DFT results

Crystal; Symmetry; System; Method; Result
Mo4N3; Imm2; -; PBEsol; total magnetic moment per atom 0.00 μB/atom
Mg6TiO8; Fm-3m; -; HSE06; calculated min. direct gap 5.51 eV
TmAgTe2 (10-13); P-3m1; -; r2SCAN+rVV10; specific surface energy 0.56 J/m^2
Hg2CdSeS2; Cmc21; -; derived from HSE06, and from the study of doping limits (r2SCAN+rVV10, against HSE06's band edges); separation of the n-type and p-type Fermi-level pinning energies 1.39 eV
SbB3O6 (20-1); C2; -; G0W0@r2SCAN, with the vacuum from r2SCAN; "ionization energy (G0W0) 9.37 eV; G0W0 electron affinity 2.82 eV"
Cu3HgTe2; C2/m; (001) surface; r2SCAN+rVV10; specific surface energy 0.23 J/m^2
AgMg2AlSe4; I-42m; -; DD-r2SCANH with spin-orbit coupling; calculated bandgap energy 3.59 eV
Rh2Cd2B (021); Cmcm; -; r2SCAN; specific surface energy 1.05 J/m^2
ZnS; P6_222; interstitial H; the study of a defect (r2SCAN+rVV10, against HSE06's band edges); "defect formation energy at mid-gap under the most favorable growth conditions 1.60 eV; ΔE_form(H_i, q = +1) at the VBM 0.20 eV"
Mg2Pt3In; Cmmm; -; r2SCAN+rVV10; formation energy per atom -0.79 eV per atom
ScGeSi; Cmcm; -; r2SCAN+rVV10; average volume per atom 17.5 Å³/atom
Sc3AlN; Pm-3m; face: (1 0 0); r2SCAN; "surface energy γ of the (100) face with its energetically favored termination 1.30 J/m^2; Φ_(100) (most stable termination) 3.37 eV"
Al2Ge2O7; C2/c; (11-2) surface; r2SCAN+rVV10; specific surface energy 1.58 J/m^2
NaYSe2; R-3m; -; r2SCAN+rVV10; calculated bandgap energy 2.22 eV
CdAl4Sb4S (11-20); R3m; -; the study of adsorption in HSE06+D4 (starting from r2SCAN+rVV10's structures); "O* adsorption energy ΔE_ads (hybrid DFT, HSE06+D4) -0.06 eV; S* adsorption energy ΔE_ads (hybrid DFT, HSE06+D4) -0.55 eV; HSE06-D4 adsorption energy of O relative to that of S 0.483 eV"
PrAuGe; P6_3mc; -; r2SCAN; bulk modulus K 91 GPa